First-principles data

compound & space group & theory & remark & result \\
\hline
Hf15 O31 Sr1 & #1 & r2SCAN shifted to the HSE06 gap & - & n(0) 2.05; high-frequency relative permittivity 4.19; real part of the complex refractive index at 589 nm 2.08; long-wavelength birefringence 0.055; birefringence at 589 nm 0.059; constringence 46 \\
CsPaSe2Cl & P21/m & r2SCAN+rVV10 & - & formation energy per atom -1.87 eV/atom \\
GdCoIn5 & P4/mmm & DFT-r2SCAN & - & electron occupation of the 5d subshell per gadolinium atom 2.5; occupied Gd 5d band center relative to the Fermi level -2.46 eV; electron occupation of the 4f subshell per gadolinium atom 7.0; occupied Gd 4f band center relative to the Fermi level -5.60 eV; electron occupation of the 3d subshell per cobalt atom 8.0; occupied Co 3d band center relative to the Fermi level -1.37 eV \\
Al1 B2 Ir5 Mg2 & #127 & DFT-r2SCAN & - & 5d-projected local density of states at the Fermi level per eV per iridium atom 0.28; 3p-projected local density of states at the Fermi level per eV per aluminum atom 0.21; 2p-projected local density of states at the Fermi level per eV per boron atom 0.17 \\
Co1 F6 Na2 Tl2 & #12 & r2SCAN+U & - & net magnetization 0.20 T \\
Zn3(VO)2(PO4)4 & Fmm2 & DFT-r2SCAN & - & energy above the convex hull 48 meV per atom; energy of cohesion 5.15 eV/atom; crystal density 3.39 g/cm3 \\
In3 Ru1 Sc1 & #221 & DFT-r2SCAN & metallic, and in good metals electrons carry most of the heat & bulk-to-shear modulus ratio 2.40; longitudinal sound velocity 4.49 km s⁻¹; transverse acoustic velocity 2.32 km s⁻¹; average sound velocity 2.60 km s⁻¹; θD 286 K; minimum lattice contribution to the thermal conductivity 0.69 W/(m·K) \\
Al1 Ni2 Y1 & #51 & DFT-r2SCAN & - & L* value 80; CIELAB red-green coordinate a* 2; colour coordinate b* 2; CIELAB chroma C* 3 \\
C2 Sc1 V1 & #194 & DFT-r2SCAN & - & wavelength of the reflectance dip 420 nm; dip reflectance 34 % \\
C2 Ca1 Cs1 O6 & #15 & DFT-r2SCAN & - & ħω_p 0.50 eV; rms band velocity at the Fermi level 0.54 ×10⁵ m/s; bulk resistivity × electron mean free path 112 ×10⁻¹⁶ Ω m²; smallest intraband plasma frequency 0.33 eV; maximum plasma frequency 0.58 eV; ρλ product along the best axis 83.9 ×10⁻¹⁶ Ω m² \\
Ba3 In1 O6 Rh1 & #167 & DFT-r2SCAN & - & B0 111 GPa \\
C18H12Br5Fe2N6S6 & #146 & r2SCAN+rVV10 & - & C15 3.5 GPa \\